Formula  Symmetry  Case  Theory  Remark  Result
HfSn2SiO8  I-4m2, tetragonal  substitutional Ga impurity at the Si site, 1 out of 4  DFT (r2SCAN)  -  net spin moment of the cell 1 μB; largest spin moment on one atom 0.085 μB
Sr2Ti2As2OF2  I4/mmm  Mn substituting for Ti, 12.5% Mn  hybrid DFT (HSE06)  -  net spin moment of the cell 2.614 μB; largest spin moment on one atom 4.179 μB
CaGaAlS4  C2/c, monoclinic  substitutional Co impurity at the Ga site, 1 out of 6  DFT-LDA  -  net spin moment of the cell 4 μB; largest spin moment on one atom 2.407 μB
hexagonal delafossite YCuO2  -  substitutional Hg impurity at the Cu site, 1 out of 8  DFT (r2SCAN)  -  net spin moment of the cell 1 μB; largest spin moment on one atom 0.197 μB
C40 chromium disilicide  -  substitutional Y impurity at the Cr site, 1 out of 9  DFT (r2SCAN)  -  net spin moment of the cell 1.034 μB; largest spin moment on one atom 0.262 μB
barium disilicide  P4_332, cubic  substitutional Al impurity at the Si site, 1 out of 32  HISS  -  net spin moment of the cell 1 μB; largest spin moment on one atom 0.191 μB
ScAl2N3  I-4m2, tetragonal  substitutional Si impurity at the Al site, 1 out of 10  optB88-vdW  doubtful  net spin moment of the cell 0.335 μB; largest spin moment on one atom 0.044 μB
CrZnSF5  P1, triclinic  neutral F vacancy (site 8 of 10), 32 atoms/cell  HISS  -  net spin moment of the cell 13 μB; largest spin moment on one atom 2.604 μB
ordered In0.25Al0.75P0.75Sb0.25  R3m, rhombohedral  substitutional Mg impurity at the Al site (next to 4 P), 1 out of 12  optPBE-vdW  doubtful: the moment doesn't fit the electron count, so bands are partly filled on this k-mesh  net spin moment of the cell 0.556 μB; largest spin moment on one atom 0.054 μB
beta-lithium orthotantalate  -  substitutional Re impurity at the Ta site, 1 out of 4  DFT (r2SCAN)  -  net spin moment of the cell 2 μB
AmO2  Fm-3m  neutral O vacancy, 24-atom cell  PBEsol+U  -  net spin moment of the cell 42 μB; largest spin moment on one atom 5.211 μB
ferroelectric LN  -  substitutional Ir impurity at the Nb site, 1 out of 8  BLYP  -  net spin moment of the cell 2 μB; largest spin moment on one atom 1.054 μB
europium thiosilicate  P2_1/m, monoclinic  substitutional Lu impurity at the Eu site (site 2 of 2), 25% Lu doping  PBEsol+U  doubtful  net spin moment of the cell 21 μB; largest spin moment on one atom 6.734 μB
GdTaO4  P2/c  Ge substituting for Ta, 1 in 4  DFT (PBEsol)  -  net spin moment of the cell 27 μB; largest spin moment on one atom 6.867 μB
CoPd3  P4/mmm, tetragonal  substitutional Zn impurity at the Pd site (next to 12 Pd), 1 out of 24  HSE12s  doubtful  net spin moment of the cell 24.62 μB
Cr3Mn3Te8  R-3m, rhombohedral  substitutional P impurity at the Te site (next to 3 Cr and 1 Mn), 1 out of 16  hybrid DFT (HSE06)  -  net spin moment of the cell 45 μB; largest spin moment on one atom 4.505 μB